Calculated properties

trigonal Hf₂FePd₉ (space group P3̄m1, trigonal)
functional: HISS
remark: not the ground state
net magnetic moment μ: 0.38 μ_B/atom

tetragonal Nb₂MoCo (space group P4/mmm, tetragonal), uniaxial [001] strain of +3.6%, laterally clamped
functional: HSE06
net magnetic moment μ: 0.37 μ_B/atom

CoAuAg2 (space group R3m)
functional: HSE06
net magnetic moment μ: 0.49 μ_B/atom

orthorhombic NiIr₃Co₄ (space group C222, orthorhombic)
functional: r2SCAN+rVV10
net magnetic moment μ: 1.18 μ_B/atom

GdTi2Mn3 (space group P4/mmm)
functional: r2SCAN+SOC
remark: not the ground state; doubtful
net magnetic moment μ: 2.07 μ_B/atom

Fe2Pd2Al (space group R-3m)
functional: r²SCAN
net magnetic moment μ: 1.24 μ_B/atom

SmCu2Ge2 (space group I4/mmm)
functional: rMS-RPBEl
remark: not the ground state
net magnetic moment μ: 1.13 μ_B/atom

tetragonal Mn₂RuGa₃ (space group P4/mmm, tetragonal)
functional: optB88-vdW
net magnetic moment μ: 0.92 μ_B/atom

trigonal VSTe (space group P3m1, trigonal), at the lattice parameters of SnSTe
functional: r2SCAN+D3(BJ)
net magnetic moment μ: 0.39 μ_B/atom

TaNi2Cu (space group I4/mmm), on the lattice of HfNi2Cu
functional: LAK
net magnetic moment μ: 0.02 μ_B/atom

rhombohedral GdScO₂ (space group R3̄m, rhombohedral), at 4 GPa
functional: LDA+U+SOC
net magnetic moment μ: 1.74 μ_B/atom

tetragonal NdInOSe₂ (space group P4/nmm, tetragonal), at 4.5 GPa
functional: r²SCAN
net magnetic moment μ: 0.59 μ_B/atom

trigonal AcCuSO₆ (space group P312, trigonal)
functional: r²SCAN
net magnetic moment μ: 0.22 μ_B/atom

tetragonal Ni₈Ga (space group I4/mmm, tetragonal)
functional: HSE06
net magnetic moment μ: 0.63 μ_B/atom

tetragonal FeNi₂HgN (space group P4/mmm, tetragonal)
functional: PBEsol+SOC
net magnetic moment μ: 0.44 μ_B/atom

cubic ErPtBi (space group F4̄3m, cubic)
functional: PBEsol
net magnetic moment μ: 0.91 μ_B/atom